Computed values

Compound & Case & experiment & Theory & CBM depth below vacuum [eV] \\
\hline
cadmium tin diphosphide chalcopyrite(101) surface & half a layer of P termination above Cd, P and Sn, from the bulk band edges & CdSnP2 (chalcopyrite, I-42d): electron affinity = 4.41 eV & r2SCAN+rVV10 & 4.08 \\